| formula | symmetry | system | theory | remark | result | lab value |
|---|---|---|---|---|---|---|
| Pt$_2$TiZrSi$_4$ | Pm, no. 6 | under biaxial strain of +1.5% in the (010) plane | PET-MAD-S 1.6 (machine-learned potential) | - | E(ε) − E(0) 3.257 meV/atom; half-trace of the in-plane stress tensor (compression negative) 2.331 GPa | - |
| Hg$_3$Cd$_3$S$_4$Se$_2$ | Cm, no. 8 | under uniaxial strain of -1.6% in the [100] direction | PBEsol | - | longest Se–neighbour distance in the first coordination sphere 2.651 Å; avg. transverse strain ε$_T$ 0.587 % | - |
| HfSe3 | - | sheet | WC | without LO-TO splitting | top zone-centre optical mode 280 cm^-1 | - |
| NiCo$_2$Pt | P3m1, no. 156 | under uniaxial strain of -1.6% in the [1-100] direction | MACE-MPA-0 (machine-learned potential) | - | E(ε) − E(0) 2.729 meV/atom; uniaxial stress σ (positive in tension) -4.372 GPa | - |
| YNbO2Se2 | P-4m2 | - | PBE | - | density 5.346 g/cm^3; avg. NN distance r$_{NN}$ 2.378 Å; a-axis lattice constant 4.171 Å; lattice constant c 6.638 Å; Se-site bond length averaged over the 2 nearest neighbours 2.419 Å | - |
| ZrHfSr$_2$O$_6$ | Amm2, no. 38 | - | HSEsol | - | calculated minimum direct band gap 5.382 eV | - |
| B20 MnSi | P213 | - | LDA | - | near-Fermi-level density of states (DOS, window half-width ≈ 0.2 eV) 0.900 states/eV per atom; spin polarization near E$_F$ -12.81 %; largest atomic spin magnetic moment 0.745 μ_B | ordered moment 0.4 μB (B20, for Mn, approximate, low-temperature helical phase) |
| Al2PAs | R3m | - | HSE06@PBE | - | calculated minimum direct band gap 2.870 eV | - |
| tetragonal HfSrO$_3$ | I4/mcm, no. 140 | - | HSE06@PBE | - | calculated bandgap energy 5.84 eV | HfSrO3 (cubic perovskite, Pm-3m): band gap 6.1 eV |
| PbRbI$_2$Br | P4/mmm, no. 123 | pressure: 3 GPa | PBE | - | ΔV/V$_0$ -12.74 % | - |
| GaInAsSb | Pmm2, no. 25 | - | PET-OMAD-S (machine-learned potential) | - | cell volume per atom 28.4 Å³/atom | - |
| Mn2VSbS5 | - | sheet | PBEsol | doubtful | WF 5.35 eV | - |